phonons alone in r²SCAN, at 300 K gives rhombohedral Ti3B4N (R-3m) (spin-orbit: if heavy) a ρ_ph(300 K) of 21.70 μΩ cm and a r2SCAN electron mean free path at 300 K, including any spin-orbit correction of 6.5 nm.
phonons alone in PBEsol, with the spins held in order, at 300 K gives hexagonal YMnCo4 (P-6m2) a ρ_ph(300 K) of 40.55 μΩ cm and an electron mean free path due to electron-phonon scattering at 300 K of 6.5 nm.
phonons alone in r²SCAN, at 300 K gives orthorhombic LiY2Mg2AlB12 (Pmm2) (spin-orbit: if heavy) a ρ_ph(300 K) of 12.02 μΩ cm and a r2SCAN electron mean free path at 300 K, including any spin-orbit correction of 20.9 nm.
the Boltzmann equation for a metal (on r²SCAN's electron-phonon coupling, with PBEsol's spin-orbit correction) gives VWC (P21212) (spin-orbit: if heavy) a ρ_ph(300 K) of 37.83 μΩ cm, a ρ_ph(300 K) along the best-conducting direction (r2SCAN, SOC-corrected where applicable) of 24.86 μΩ cm, a ratio of worst-direction to best-direction resistivity in r2SCAN, after any SOC correction of 3.03, a 300 K mean free path of conduction electrons of 3.6 nm, an electron Drude lifetime τ_D at T = 300 K from r2SCAN, with spin–orbit correction if any of 9.9 fs and a ρ(300 K) for 8 nm × 8 nm wire (r2SCAN, SOC-corrected where applicable) of 32.1 μΩ cm.